DFT results

| crystal | space group | case | method | result |
|---|---|---|---|---|
| ordered Ta$_{0.5}$Nb$_{0.5}$S$_{0.5}$Se$_{1.5}$ | P3m1 | bismuth at the selenium position (BiSe) (site 2 of 6), 1 of 18 replaced | vdW-DF-C09 | DOS within ~0.4 eV of E$_F$ 0.634 states/eV per atom |
| PtBi$_2$ | P31m | (10-10)-oriented surface, 11.6 Å thick film | PBE | workfunction 4.0 eV |